Computed values

Q: What does r2SCAN+rVV10 give for a shorted capacitor of polar (Pca21) Hf0.5Zr0.5O2 (001) between Ti-ended TiN(111) electrodes (8 cation planes thick, ordered alloy, rock-salt TiN strained to fit the film, single domain, polarization counted from cubic fluorite, with Al in place of all the outermost cations and 1/2 O removed for each outermost cation at its top interface, polarized away from the top interface, at the interface that the polarization points toward) (remark: not checked against measurements; the film became distorted at an interface; the film reconstructed here)?
A: The number of contacts per unit area between film O and electrode Ti atoms is 22.7 per nm², the shortest distance from a film oxygen atom to an electrode titanium atom is 2.08 angstrom, the average O(film)–Ti(electrode) contact distance is 2.18 angstrom, the number of contacts per unit area between film Hf and electrode Ti atoms is 12.6 per nm², the shortest distance from a film hafnium atom to an electrode titanium atom is 2.88 angstrom and the average Hf(film)–Ti(electrode) contact distance is 3.28 angstrom.